Computed values

Crystal & Symmetry & Theory & Remark & Result & observed \\
\hline
Na2Ag2ThSe4 & C2/m & HSE06 & - & calculated least direct gap 1.85 eV; calculated band gap with spin-orbit coupling 1.83 eV; calculated least direct gap with spin-orbit coupling 1.83 eV & - \\
BaSrLaWO$_6$ & P-1 & r2SCAN+U & - & calculated least direct gap 1.38 eV; calculated band gap with spin-orbit coupling 1.26 eV & - \\
Ac2ZrN2S2 & I4/mmm & HSE06 & - & calculated least direct gap 1.90 eV; calculated band gap with spin-orbit coupling 1.83 eV; calculated least direct gap with spin-orbit coupling 1.83 eV & - \\
Eu3Ga2P4 & C2/c & HSE06 & - & calculated least direct gap 0.82 eV & - \\
Mg$_2$PSe & R3m & HSE06 & - & calculated least direct gap 1.13 eV; calculated band gap with spin-orbit coupling 1.11 eV & - \\
CsTiI$_3$ & C2/c & HSE06 & - & calculated least direct gap 2.58 eV; calculated band gap with spin-orbit coupling 2.48 eV & - \\
monoclinic Y$_2$O$_3$ & - & HSE06 & - & calculated least direct gap 5.82 eV; calculated band gap with spin-orbit coupling 5.60 eV & Y2O3 (Ia-3): band gap 5.6 eV (approximate value) \\
C$_5$H$_{10}$N$_2$O & Cc & r2SCAN+rVV10 & - & calculated least direct gap 4.91 eV & - \\
K$_2$(HCO$_3$)F·H$_2$O & P2$_1$/m & HSE06 & - & calculated least direct gap 6.82 eV; calculated band gap with spin-orbit coupling 6.82 eV & - \\
Tl2HfBr5Cl & I4mm & r2SCAN+rVV10 & - & calculated least direct gap 3.34 eV; calculated band gap with spin-orbit coupling 3.20 eV & - \\
Li$_2$SrVCl$_6$ & R3 & r2SCAN+U & - & calculated least direct gap 3.38 eV & - \\
RbPbBiO$_3$ & P2$_1$/m & HSE06 & - & calculated least direct gap 3.06 eV; calculated band gap with spin-orbit coupling 2.32 eV; calculated least direct gap with spin-orbit coupling 2.92 eV & - \\
ZnAlVO$_4$ & Imma & HSE06 & - & calculated least direct gap 2.89 eV & - \\
Sr$_2$MnO$_3$Cl & P4/nmm & HSE06 & - & calculated least direct gap 0.98 eV & - \\
Fr$_2$NaAcCl$_6$ & Fm-3m & HSE06 & - & calculated least direct gap 6.26 eV; calculated band gap with spin-orbit coupling 6.23 eV; calculated least direct gap with spin-orbit coupling 6.23 eV & - \\
CaSc$_2$Te$_4$ & Imma & r2SCAN+rVV10 & - & calculated least direct gap 0.46 eV; calculated band gap with spin-orbit coupling 0.19 eV & - \\
Tl3PmSe3 & P21/m & HSE06 & 4f levels left out & calculated least direct gap 1.92 eV; calculated band gap with spin-orbit coupling 1.35 eV; calculated least direct gap with spin-orbit coupling 1.79 eV & - \\
Li$_2$PbRh$_2$O$_6$ & C2/m & HSE06 & - & calculated least direct gap 2.68 eV; calculated band gap with spin-orbit coupling 2.24 eV; calculated least direct gap with spin-orbit coupling 2.69 eV & - \\
C$_{10}$H$_{12}$AgF$_3$N$_2$O$_2$ & P-1 & HSE06 & - & calculated least direct gap 3.83 eV; calculated band gap with spin-orbit coupling 3.78 eV & - \\
Ra2OsO5(OH) & Cm & r2SCAN & - & calculated least direct gap 0.30 eV; calculated band gap with spin-orbit coupling 0.32 eV & - \\
CuV$_2$Te$_2$O$_{10}$ & P-1 & HSE06 & - & calculated least direct gap 2.99 eV; calculated band gap with spin-orbit coupling 2.98 eV & - \\
NaScV2O7 & C2 & r2SCAN & - & calculated least direct gap 3.57 eV & - \\
K3NaIrO6 & R-3c & r2SCAN & - & calculated least direct gap 0.09 eV; calculated band gap with spin-orbit coupling 0.00 eV & - \\
Sr$_2$VMoO$_6$ & Cmmm & HSE06 & - & calculated least direct gap 1.02 eV & - \\
RbLi2VS4 & Ama2 & HSE06 & - & calculated least direct gap 2.54 eV; calculated band gap with spin-orbit coupling 2.50 eV & - \\
C8H8OS2 & P21 & HSE06 & - & calculated least direct gap 4.82 eV; calculated band gap with spin-orbit coupling 4.50 eV & - \\
Ca$_2$PbSnTe$_4$ & I4/mmm & HSE06 & - & calculated least direct gap 0.72 eV; calculated band gap with spin-orbit coupling 0.00 eV & - \\
VPN3 & Amm2 & HSE06 & - & calculated least direct gap 1.12 eV & - \\
C20H6F10N2 & P-1 & HSE06 & - & calculated least direct gap 2.64 eV; calculated band gap with spin-orbit coupling 2.53 eV & - \\
Pt2RhO6 & C2/m & HSE06 & - & calculated least direct gap 1.33 eV & - \\
monoclinic USe₂Br₂ & C2/m & HSE06 & - & calculated least direct gap 2.31 eV & - \\
Gd$_2$Mn$_2$O$_7$ & Fd-3m & HSE06 & - & calculated least direct gap 2.41 eV & - \\